{"compound": "HfTaNbC3(010) slab", "space_group": "Imm2", "system": "9.0 Å thin film", "method": "DFT-PBE", "DOS near EF (about ±0.2 eV) [states/eV per atom]": 0.227}